1. α-Al2O3, rhodium dopant on an aluminum site, charge +1, spin 1/2, about C1 symmetry, nucleus: Al with 6 O at 1.83 to 2.01 Å, 2.84 Å from the atom with the most spin: HSE06 (remark: the isotropic part lacks core polarization) isotropic hyperfine parameter a for ²⁷Al 5.52 MHz, ²⁷Al dipolar hyperfine coupling b (A∥ = a_iso + 2b) 1.04 MHz
2. 2H-AlN, germanium dopant on an aluminum site adjacent to a beryllium dopant on an aluminum site, charge -1, spin 1/2, about Cs symmetry, nucleus: Al with 4 N at 1.89 to 1.91 Å, 2.94 Å from the atom with the most spin, mean of 2 alike, the lower in isotropic coupling's size of 2 such: r2SCAN on HSE06 geometries (remark: this charge is never the stable one; the isotropic part lacks core polarization) isotropic hyperfine parameter a for ²⁷Al -8.64 MHz, ²⁷Al dipolar hyperfine coupling b (A∥ = a_iso + 2b) 0.26 MHz